crystal	method	remark	result
reaction Mo(CH3NCH2)(N(CH3)2)3* → Mo(N(CH3)2)3* + CH3NCH2* on Mo(111)	rev-vdW-DF2	-	Mo-N distance in the transition state (breaking bond) 2.69 Å; magnitude of the transition state's imaginary frequency (rigid slab) 87 cm-1; net Bader charge on the adsorbate in the transition state -1.27 e; zero-point correction to the forward barrier -0.01 eV
dissociation of Mo(NH3)F4* into MoF4* and NH3* on Mo/N-terminated β-Mo2N(001)	rev-vdW-DF2	the barrier may be too low, as DFT didn't follow the whole path	Mo-N distance in the transition state (breaking bond) 2.86 Å; magnitude of the transition state's imaginary frequency (rigid slab) 47 cm-1; net Bader charge on the adsorbate in the transition state -1.06 e; zero-point correction to the forward barrier -0.02 eV
reaction Mo(N(CH3)2)4* → Mo(N(CH3)2)3* + N(CH3)2* on Si-terminated hexagonal MoSi2(10-11)	rev-vdW-DF2	the saddle has no imaginary mode on a rigid slab; further bonds break past the saddle	Mo-N distance in the transition state (breaking bond) 2.98 Å; net Bader charge on the adsorbate in the transition state -0.71 e; zero-point correction to the forward barrier -0.03 eV